First-principles data

DFT-LDA run on Br₂Cl₂In₃O₄Sc in Fmm2 finished: energy of mixing from Sc2O2ClBr and In2O2ClBr in the Pmm2 structure = 23.74 meV/atom